DFT results

When the aqueous cleavage of the Si-Si bond of Si(BH3⁻)(SiH3)(OH)-SiH3 (a cluster model of silicon with boron) by HF2⁻ (3 further explicit waters, etchant at 1 mol/L, direct path with no adduct) is calculated with ωB97M-V/C-PCM//B3LYP-D4 (remark: this method missed its lab check; the change with temperature is unreliable; continuum solvation is poor at so high a charge), the log10 of the reaction rate per bond in 1/s from the Eyring equation at 80 °C with 1 M etchant is -1.6. When the aqueous cleavage of the Si-N bond of Si(OPO(OH)2)(OH)2-NHSiH3 (a cluster model of nitride in phosphoric acid) by water (helped by H3PO4) (extra explicit waters: 3, etchant: 1 M, mechanism: associative) is calculated with LC-ωPBE-D3(BJ)/SMD//B3LYP-D4 (remark: this method missed its lab check; the change with temperature is unreliable; ωB97M-V's Si-N barriers are far below those from measured etch rates), the log10 of the reaction rate per bond in 1/s from the Eyring equation at 80 °C with 1 M etchant is 9.0 and the log10 of the reaction rate per bond in 1/s from the Eyring equation at 160 °C with 1 M etchant is 7.5. When the aqueous oxidation of the Ge-Ge bond of GeH3-GeH3 (a cluster model of germanium) by peracetic acid (3 further explicit waters, etchant at 1 mol/L, one-step oxidation) is calculated with LC-ωPBE-D3(BJ)/SMD//B3LYP-D4 (remark: this method missed its lab check; the change with temperature is unreliable; B3LYP-D4 and ωB97M-V disagree, so the saddle may be misplaced; ωB97M-V's barriers for Ge and SiGe are far above those from measured etch rates), the log10 of the reaction rate per bond in 1/s from the Eyring equation at 80 °C with 1 M etchant is -15.6. When the aqueous reaction Si(NH₂)₃-N(SiH₃)₂ + F⁻ (Si–N cleavage, SiN_x cluster model) (extra explicit waters: 3, etchant: 1 M, mechanism: associative) is calculated with PBE0-D3(BJ)/SMD//B3LYP-D4 (remark: this method missed its lab check; the change with temperature is unreliable; ωB97M-V's Si-N barriers are far below those from measured etch rates), the log10 of the reaction rate per bond in 1/s from the Eyring equation at 80 °C with 1 M etchant is -1.2. We ran PBE0-D3(BJ)/SMD//B3LYP-D4 on the aqueous cleavage of the Si-O bond of Si(OH)2-O in the ring Si(OH)2O(SiH2O)4 (a cluster model of SiO2) by HF with H3O⁺ (associative reaction path, 1 M etchant as a preformed complex, 3 added explicit waters) (remark: this method missed its lab check; the change with temperature is unreliable) and found that its decadic logarithm of the Eyring–Polanyi rate per bond in s⁻¹ at 80 °C with the pre-formed etchant complex at 1 mol dm⁻³ is 1.3. We ran r2SCAN-D4/SMD//B3LYP-D4 on the aqueous HF + HCl etch step that breaks the Ge-Si bond of the SiGe model cluster Ge(SiH₃)(OH)₂-SiH₃ (associative reaction path, 1 M etchant as a preformed complex, 3 added explicit waters) (remark: this method missed its lab check; the change with temperature is unreliable; ωB97M-V's barriers for Ge and SiGe are far above those from measured etch rates) and found that its decadic logarithm of the Eyring–Polanyi rate per bond in s⁻¹ at 80 °C with the pre-formed etchant complex at 1 mol dm⁻³ is -8.5. When rupture of the silicon–carbon bond of the low-k organosilicate model compound Si(OSiH₃)₃-CH₃ by HF in an aqueous medium (3 more waters included explicitly, 1 mol dm⁻³ etchant, proceeds directly with no adduct) is calculated with LC-ωPBE-D3(BJ)/SMD//B3LYP-D4 (remark: this method missed its lab check; the change with temperature is unreliable), the log10 of the reaction rate per bond in 1/s from the Eyring equation at 80 °C with 1 M etchant is -15.2. When the aqueous cleavage of the Si-O bond of Si(OH)3-OSi(OH)3 (a cluster model of SiO2) by water (3 further explicit waters, in pure water, associative path) is calculated with PBE0-D3(BJ)/SMD//B3LYP-D4 (remark: this method missed its lab check; the change with temperature is unreliable), the log10 of the pseudo-first-order Eyring rate constant per bond in s⁻¹ at 80 °C in pure water is 0.5 and the log10 of the pseudo-first-order Eyring rate constant per bond in s⁻¹ at 160 °C in pure water is 0.8. When the Si(NHSiH₃)₂(OH)-NHSiH₃ + H₃O⁺ acid hydrolysis reaction in water (Si–N cleavage, silicon nitride cluster model) (extra explicit waters: 3, etchant: 1 M, mechanism: associative) is calculated with ωB97M-V/C-PCM//B3LYP-D4 (remark: this method missed its lab check; the change with temperature is unreliable; ωB97M-V's Si-N barriers are far below those from measured etch rates), the log10 of the reaction rate per bond in 1/s from the Eyring equation at 80 °C with 1 M etchant is 4.9 and the log10 of the reaction rate per bond in 1/s from the Eyring equation at 160 °C with 1 M etchant is 4.6. When the aqueous cleavage of the Si-Si bond of Si(OH)3-SiH2BH3⁻ (a cluster model of boron-doped silicon) by HF (extra explicit waters: 3, etchant: 1 M, mechanism: associative) is calculated with ωB97M-V/C-PCM//B3LYP-D4 (remark: this method missed its lab check; the change with temperature is unreliable), the log10 of the reaction rate per bond in 1/s from the Eyring equation at 80 °C with 1 M etchant is -15.3. We ran PBE0-D3(BJ)/SMD//B3LYP-D4 on the aqueous cleavage of the Si-Si bond of Si(OSiH3)(SiH3)(OH)-SiH3 (a cluster model of silicon with oxygen) by OH⁻ (extra explicit waters: 3, etchant: 1 M, mechanism: associative) (remark: this method missed its lab check; the change with temperature is unreliable) and found that its log10 of the reaction rate per bond in 1/s from the Eyring equation at 80 °C with 1 M etchant is 4.7. We ran r2SCAN-D4/SMD//B3LYP-D4 on the oxidation of the Ge–Si linkage in the SiGe model compound GeH(GeH₃)₂–SiH₃ with AcOOH in H2O (one-step oxidation, [etchant] = 1 M, 3 extra explicit H2O) (remark: this method missed its lab check; the change with temperature is unreliable; ωB97M-V's barriers for Ge and SiGe are far above those from measured etch rates) and found that its log10 of the reaction rate per bond in 1/s from the Eyring equation at 80 °C with 1 M etchant is 0.9.